Calculated properties

| Crystal | Symmetry | Theory | Formation energy [eV/atom] |
|---|---|---|---|
| Ga3La3RhSi2 | P-62m, no. 189 | DFT (r2SCAN) | -0.76 |
| Cs2O12ScTe3 | R-3m, no. 166 | DFT (r2SCAN) | -1.62 |
| BiS8Sb4 | F-43m, no. 216 | r2SCAN+rVV10 | -0.18 |
| CrMn2V8 | C2/m, no. 12 | DFT (r2SCAN) | -0.04 |
| NiV2 | P4_2/mnm, no. 136 | DFT (r2SCAN) | -0.18 |
| CsAuSnSe3 | C2/m | r2SCAN+rVV10 | -0.69 |
| Y2Zn2Ga | Cmmm | DFT (r2SCAN) | -0.48 |
| Ti2Ni2InSb | I-42d | DFT (r2SCAN) | -0.55 |